Calculated properties

r²SCAN+rVV10 predicts that LaSb (P4/mmm, tetragonal) has a La 5d partial density of states at the Fermi level per eV per La atom of 0.43, a La 4f partial density of states at the Fermi level per eV per La atom of 0.046, a Sb 5s partial density of states at the Fermi level per eV per Sb atom of 0.012 and a Sb 5p partial density of states at the Fermi level per eV per Sb atom of 0.14.
r2SCAN predicts that Al3Ba2Ge (Pmm2, orthorhombic) has a Ba 5d partial density of states at the Fermi level per eV per Ba atom of 0.73, an Al 3p partial density of states at the Fermi level per eV per Al atom of 0.39, a Ge 4s partial density of states at the Fermi level per eV per Ge atom of 0.014 and a Ge 4p partial density of states at the Fermi level per eV per Ge atom of 0.17.
r2SCAN predicts that Ca2Pd3Y2 (R-3m, rhombohedral) has a Ca 3d partial density of states at the Fermi level per eV per Ca atom of 0.61, an Y 4d partial density of states at the Fermi level per eV per Y atom of 1.16 and a Pd 4d partial density of states at the Fermi level per eV per Pd atom of 0.13.
r2SCAN predicts that Au5Ba6Pt (Cmmm, orthorhombic) has a Ba 5d partial density of states at the Fermi level per eV per Ba atom of 0.97, a Pt 5d partial density of states at the Fermi level per eV per Pt atom of 0.14 and an Au 5d partial density of states at the Fermi level per eV per Au atom of 0.050.
r2SCAN predicts that In12La4Ni (Im-3m, cubic) has a La 5d partial density of states at the Fermi level per eV per La atom of 0.33, a La 4f partial density of states at the Fermi level per eV per La atom of 0.076, a Ni 3d partial density of states at the Fermi level per eV per Ni atom of 0.26, an In 5s partial density of states at the Fermi level per eV per In atom of 0.051 and an In 5p partial density of states at the Fermi level per eV per In atom of 0.14.
r²SCAN+rVV10 predicts that Au3I8Pd (C2/m, monoclinic) has a Pd 4d partial density of states at the Fermi level per eV per Pd atom of 0.082, an Au 5d partial density of states at the Fermi level per eV per Au atom of 0.49 and an I 5p partial density of states at the Fermi level per eV per I atom of 0.52.
r2SCAN predicts that Fe5P4Zr3 (Pm, monoclinic) has a Zr 4d partial density of states at the Fermi level per eV per Zr atom of 0.35, a Fe 3d partial density of states at the Fermi level per eV per Fe atom of 0.69 and a P 3p partial density of states at the Fermi level per eV per P atom of 0.069.
r2SCAN gives Cu2GaSSe2 (Cc, monoclinic) a Cu 3d partial density of states at the Fermi level per eV per Cu atom of 0.57, a Ga 4s partial density of states at the Fermi level per eV per Ga atom of 0.011, a Ga 4p partial density of states at the Fermi level per eV per Ga atom of 0.045, a Se 4p partial density of states at the Fermi level per eV per Se atom of 0.72 and a S 3p partial density of states at the Fermi level per eV per S atom of 0.21.
r2SCAN gives Mg2NiPd2Sc5 (P4/mbm, tetragonal) a Sc 3d partial density of states at the Fermi level per eV per Sc atom of 0.93, a Ni 3d partial density of states at the Fermi level per eV per Ni atom of 0.37 and a Pd 4d partial density of states at the Fermi level per eV per Pd atom of 0.087.
r2SCAN predicts that BaZn4 (I4/mmm, tetragonal) has a Ba 5d partial density of states at the Fermi level per eV per Ba atom of 1.10 and a Zn 3d partial density of states at the Fermi level per eV per Zn atom of 0.006.
r2SCAN gives Ga3Ru4Sc (Pmmm, orthorhombic) a Sc 3d partial density of states at the Fermi level per eV per Sc atom of 0.13, a Ru 4d partial density of states at the Fermi level per eV per Ru atom of 1.00, a Ga 4s partial density of states at the Fermi level per eV per Ga atom of 0.017 and a Ga 4p partial density of states at the Fermi level per eV per Ga atom of 0.14.
r2SCAN gives FeNZr3 (Cmcm, orthorhombic) a Zr 4d partial density of states at the Fermi level per eV per Zr atom of 0.66, a Fe 3d partial density of states at the Fermi level per eV per Fe atom of 0.89 and a N 2p partial density of states at the Fermi level per eV per N atom of 0.070.
r2SCAN predicts that InPd2Pr2 (P4/mbm, tetragonal) has a Pr 5d partial density of states at the Fermi level per eV per Pr atom of 0.74, a Pd 4d partial density of states at the Fermi level per eV per Pd atom of 0.14, an In 5s partial density of states at the Fermi level per eV per In atom of 0.038 and an In 5p partial density of states at the Fermi level per eV per In atom of 0.67.
r2SCAN predicts that FeRuSb4 (P2/m, monoclinic) has a Fe 3d partial density of states at the Fermi level per eV per Fe atom of 0.73, a Ru 4d partial density of states at the Fermi level per eV per Ru atom of 0.18, a Sb 5s partial density of states at the Fermi level per eV per Sb atom of 0.009 and a Sb 5p partial density of states at the Fermi level per eV per Sb atom of 0.11.
r2SCAN predicts that S4Ti3 (P63/m, hexagonal) has a Ti 3d partial density of states at the Fermi level per eV per Ti atom of 0.55 and a S 3p partial density of states at the Fermi level per eV per S atom of 0.037.
r2SCAN predicts that AgBa4Sr (P21/m, monoclinic) has a Ba 5d partial density of states at the Fermi level per eV per Ba atom of 0.76, a Sr 4d partial density of states at the Fermi level per eV per Sr atom of 0.60 and an Ag 4d partial density of states at the Fermi level per eV per Ag atom of 0.026.
r2SCAN predicts that Pd5Te2 (C2/c, monoclinic) has a Pd 4d partial density of states at the Fermi level per eV per Pd atom of 0.42, a Te 5s partial density of states at the Fermi level per eV per Te atom of 0.073 and a Te 5p partial density of states at the Fermi level per eV per Te atom of 0.57.
r2SCAN gives AgRuSc4 (P4/mmm, tetragonal) a Sc 3d partial density of states at the Fermi level per eV per Sc atom of 0.81, a Ru 4d partial density of states at the Fermi level per eV per Ru atom of 0.19 and an Ag 4d partial density of states at the Fermi level per eV per Ag atom of 0.072.
r2SCAN gives Sc6Co2Cu (Immm) a Sc 3d partial density of states at the Fermi level per eV per Sc atom of 0.97, a Co 3d partial density of states at the Fermi level per eV per Co atom of 0.55 and a Cu 3d partial density of states at the Fermi level per eV per Cu atom of 0.13.
r2SCAN predicts that CuGa3Hf2 (Cm, monoclinic) has a Hf 5d partial density of states at the Fermi level per eV per Hf atom of 0.66, a Cu 3d partial density of states at the Fermi level per eV per Cu atom of 0.11, a Ga 4s partial density of states at the Fermi level per eV per Ga atom of 0.015 and a Ga 4p partial density of states at the Fermi level per eV per Ga atom of 0.14.
r2SCAN predicts that lautite (AsCuS) has a Cu 3d partial density of states at the Fermi level per eV per Cu atom of 0.010, an As 4s partial density of states at the Fermi level per eV per As atom of 0.002, an As 4p partial density of states at the Fermi level per eV per As atom of 0.018 and a S 3p partial density of states at the Fermi level per eV per S atom of 0.013.
r2SCAN predicts that Ho2Mo3Si4 (P21/c, monoclinic) has a Ho 5d partial density of states at the Fermi level per eV per Ho atom of 0.20, a Mo 4d partial density of states at the Fermi level per eV per Mo atom of 0.67 and a Si 3p partial density of states at the Fermi level per eV per Si atom of 0.071.
r2SCAN gives CuFe2Rh (P4/mmm, tetragonal) a Fe 3d partial density of states at the Fermi level per eV per Fe atom of 0.67, a Rh 4d partial density of states at the Fermi level per eV per Rh atom of 0.36 and a Cu 3d partial density of states at the Fermi level per eV per Cu atom of 0.13.
r2SCAN gives Ir2MoZn (P4/mmm, tetragonal) a Mo 4d partial density of states at the Fermi level per eV per Mo atom of 0.66, an Ir 5d partial density of states at the Fermi level per eV per Ir atom of 0.50 and a Zn 3d partial density of states at the Fermi level per eV per Zn atom of 0.017.
r2SCAN predicts that Sc3Ag2 (P4/mmm) has a Sc 3d partial density of states at the Fermi level per eV per Sc atom of 0.93 and an Ag 4d partial density of states at the Fermi level per eV per Ag atom of 0.060.
r2SCAN gives SrPdAuZn (R3m) a Sr 4d partial density of states at the Fermi level per eV per Sr atom of 0.37, a Pd 4d partial density of states at the Fermi level per eV per Pd atom of 0.14, an Au 5d partial density of states at the Fermi level per eV per Au atom of 0.053 and a Zn 3d partial density of states at the Fermi level per eV per Zn atom of 0.008.
r2SCAN predicts that Ni7Rh2Y3 (R-3m, rhombohedral) has an Y 4d partial density of states at the Fermi level per eV per Y atom of 0.44, a Ni 3d partial density of states at the Fermi level per eV per Ni atom of 0.72 and a Rh 4d partial density of states at the Fermi level per eV per Rh atom of 1.46.
r²SCAN+rVV10 gives Bi4SnSr2 (I4/mmm, tetragonal) a Sr 4d partial density of states at the Fermi level per eV per Sr atom of 0.25, a Sn 5s partial density of states at the Fermi level per eV per Sn atom of 0.042, a Sn 5p partial density of states at the Fermi level per eV per Sn atom of 0.69, a Bi 6s partial density of states at the Fermi level per eV per Bi atom of 0.037 and a Bi 6p partial density of states at the Fermi level per eV per Bi atom of 0.41.
r2SCAN gives In5Sn (C2/m, monoclinic) an In 5s partial density of states at the Fermi level per eV per In atom of 0.099, an In 5p partial density of states at the Fermi level per eV per In atom of 0.30, a Sn 5s partial density of states at the Fermi level per eV per Sn atom of 0.072 and a Sn 5p partial density of states at the Fermi level per eV per Sn atom of 0.41.
r2SCAN gives CrRuRh4 (C2/m) a Cr 3d partial density of states at the Fermi level per eV per Cr atom of 0.78, a Ru 4d partial density of states at the Fermi level per eV per Ru atom of 0.93 and a Rh 4d partial density of states at the Fermi level per eV per Rh atom of 0.82.
r2SCAN gives Co3Ni2Rh2 (C2/m, monoclinic) a Co 3d partial density of states at the Fermi level per eV per Co atom of 0.96, a Ni 3d partial density of states at the Fermi level per eV per Ni atom of 0.85 and a Rh 4d partial density of states at the Fermi level per eV per Rh atom of 0.86.
r2SCAN gives Pd2SrZn9 (I41/amd, tetragonal) a Sr 4d partial density of states at the Fermi level per eV per Sr atom of 1.06, a Pd 4d partial density of states at the Fermi level per eV per Pd atom of 0.24 and a Zn 3d partial density of states at the Fermi level per eV per Zn atom of 0.009.